DFT results

compound; symmetry; method; result
ordered Zr0.5Ti0.5S3; Pm, #6; DFT-HSE06; computed layer band gap 1.50 eV
Cl8LiSc3; R-3m, #166; r²SCAN+rVV10; "computed layer band gap 0.00 eV; computed layer gap of one spin 4.89 eV"